{"compound": "quaternary Heusler MnCoNiSn", "system": "-1% biaxial strain in the (001) plane", "method": "DFT-LDA", "density of states N(E) averaged over approximately E_F ± 0.2 eV [states/eV per atom]": 0.924, "average Fermi velocity [10⁵ m/s]": 3.103, "spin polarization ratio near the Fermi energy [%]": -42.14, "largest single-site spin moment (m_max) [μB]": 3.279}
{"compound": "KCuO", "space_group": "No. 139", "method": "r2SCAN meta-GGA", "calculated smallest direct gap [eV]": 1.702}